DFT results

optB88-vdW//r²SCAN+rVV10 predicts that the reaction N-H* + MoOF4 → N-MoOF3* + HF on β-Si3N4(0001) surface terminated with 6.0 OH nm⁻² and 6.0 NH nm⁻² (1.50 nm² cell) (remark: not checked against measurements; other bonds change too; the slab has a lower form) has a reaction energy (from the separated reactants to the separated products) of 0.06 eV. RPBE//rev-vdW-DF2 gives RuO(CH2CHCHCH2)* → RuO* + CH2CHCHCH2* on Ru(10-15) (remark: this method puts whole depositions too far uphill; a bond is so stretched that an adsorbate may be little more than its pieces) a reaction energy (each species adsorbed separately) of -0.66 eV. RPBE//rev-vdW-DF2 predicts that Al(CH3)Br* → AlBr* + CH3* on W(110) (remark: this method puts whole depositions too far uphill; a bond is so stretched that an adsorbate may be little more than its pieces) has a reaction energy (each species adsorbed separately) of -0.10 eV. r²SCAN+rVV10//rev-vdW-DF2 predicts that *CH3CH2OH → *CH3CHOH + *H over Rh(111) (remark: not checked against measurements; the slab's lower magnetic state isn't used) has a reaction energy (each species adsorbed separately) of -0.23 eV. RPBE//rev-vdW-DF2 gives the reaction Ti(CH3)(Cp)* → Ti(Cp)* + CH3* on Al-terminated Al3Ti(110) (remark: this method puts whole depositions too far uphill) a reaction energy (each species adsorbed separately) of -0.47 eV. RPBE//rev-vdW-DF2 gives the reaction NH3* → NH2* + H* on Al-terminated θ-CuAl2(001) (remark: not checked against measurements) a reaction energy (each species adsorbed separately) of -0.30 eV. RPBE//rev-vdW-DF2 gives *MoO(C2H5)F3 → *MoO(C2H4)F3 + *H over Mo(110) (remark: this method puts whole depositions too far uphill) a reaction energy (each species adsorbed separately) of -0.42 eV. r²SCAN on r²SCAN+rVV10 geometries predicts that the reaction Si-O + HF → Si-F + H-O of one molecule with one Si-O bond in organosilicate glass (SiCOH) with two methyl groups to three Si (modelled as Si27C18O45H54) (at one 1.63 Å bond picked as typical, with the attacked Si bonded to 3 O and 1 C, and the leaving O to 2 Si at an angle of 148° to the bond) (remark: the same calculation in r2SCAN+rVV10 missed its lab check on reaction energies; the glass is a bond-switching model) has a reaction energy (from the free gas and the empty glass, negative if favourable) of -0.25 eV. r²SCAN+rVV10 predicts that the reaction Ge-H* + Ru(tmm)(CO)3 → Ge-Ru(CO)3(tmm·H)* (Ru(tmm)(CO)3 = tricarbonyl(trimethylenemethane)ruthenium) on H/Si0.5Ge0.5(100)-(2×1) (two H per dimer, one on each atom) (1.22 nm² cell) (remark: not checked against measurements; one random arrangement of the alloy) has a reaction energy (from the separated reactants to the adsorbed products) of -1.11 eV. RPBE//rev-vdW-DF2 gives the reaction Al(CH3)3* → Al(CH3)2* + CH3* on Al/Ni-terminated NiAl(110) precovered with 8.5 CO per nm² (0.94 nm² cell) (remark: this method puts whole depositions too far uphill; it may split as it lands) a reaction energy (each species adsorbed separately) of 0.93 eV. rev-vdW-DF2//r²SCAN+rVV10 gives the reaction Mo(CO)6 → Mo(CO)5* + CO on Si(100) (2×1) reconstructed surface with every dimer atom capped by one H (1.18 nm² cell) (remark: not checked against measurements) a reaction energy (from the separated reactants to the adsorbed products) of 0.38 eV, a reaction energy (from the separated reactants to the separated products) of 0.57 eV and a desorption energy of the gaseous product of 0.19 eV. rev-vdW-DF2 gives the reaction CN* → C* + N* on Ir(111) precovered with 7.8 CH per nm² (1.03 nm² cell) (remark: not checked against measurements) a reaction energy (each species adsorbed separately) of 1.16 eV. r²SCAN+rVV10 predicts that the reaction O-H* + O-HfCl3* → (O)2HfCl2* + HCl (later ligand exchange; following O-H* + HfCl4 → O-HfCl3* + HCl; the grafted Hf is bonded to one O and one OH of the surface) on α-cristobalite SiO2(101) with 4.9 single silanols per nm² (1.63 nm² cell) (remark: not checked against measurements) has a reaction energy (to the separated products) of 0.78 eV, a reaction energy (to the adsorbed products, before desorption) of 0.56 eV and a desorption energy of the gaseous product of 0.22 eV. rev-vdW-DF2 gives CH3NC(CH2)NCH3* → CH3NCNCH3* + CH2* on Si-terminated CoSi2(111) with 16.1 preadsorbed Si atoms/nm² (1.12 nm² cell) (remark: not checked against measurements) a reaction energy (each species adsorbed separately) of 1.13 eV. rev-vdW-DF2 predicts that the reaction SiF3I* → SiF2I* + F* on Si-terminated C54-TiSi2(111) (remark: not checked against measurements) has a reaction energy (each species adsorbed separately) of -0.38 eV. HSE06-D3(BJ)//r²SCAN+rVV10 predicts that the etch step *AlF + HCl(g) → *AlF-Cl + H (on 1 O) (HCl splitting its H-Cl bond) on amorphous Al2O3 with a surface F coverage of 7.2 nm⁻² (at a site with one Al that starts bonded to F at 1.78, O at 1.80, O at 1.88, O at 1.88 and O at 1.88 Å, 1.11 nm² cell) (remark: not checked against measurements; a surface atom is also pulled from its site; one patch of a glass that a learned potential made; one site of one small amorphous model; the surface is metastable, as it has a lower form) has a reaction energy (from the separated reactants to the product) of -1.14 eV. optB88-vdW//rev-vdW-DF2 predicts that the reaction SiHF2* → SiF2* + H* on Si-terminated tetragonal MoSi2(112) (remark: not checked against measurements) has a reaction energy (each species adsorbed separately) of -0.13 eV. HSE06-D3(BJ)//r²SCAN+rVV10 gives the reaction O-H* + Ru(EtCp)(NC4H4) → O-Ru(NC4H4)* + EtCpH (Ru(EtCp)(NC4H4) = (ethylcyclopentadienyl)(pyrrolyl)ruthenium) on amorphous Ta2O5 surface bearing 4.7 OH groups per nm² (1.27 nm² cell) (remark: not checked against measurements; one patch of a glass that a learned potential made; the slab has a lower form) a reaction energy (from the separated reactants to the adsorbed products) of -0.33 eV, a reaction energy (from the separated reactants to the separated products) of 1.16 eV and a desorption energy of the gaseous product of 1.49 eV. rev-vdW-DF2 gives the reaction Nb(N(CH3)2)* + H* → Nb* + HN(CH3)2* on Si-terminated NbSi2(10-12) (remark: this method puts whole depositions too far uphill; the surface itself rearranges) a reaction energy (each species adsorbed separately) of 0.81 eV. r²SCAN+rVV10//rev-vdW-DF2 gives the reaction Ti(N(CH3)2)2(NH2)* → Ti(HN(CH3)2)(N(CH3)2)(NH)* on N/Ti-terminated TiN(100) (remark: this method puts whole depositions too far uphill) a reaction energy (each species adsorbed separately) of 0.87 eV.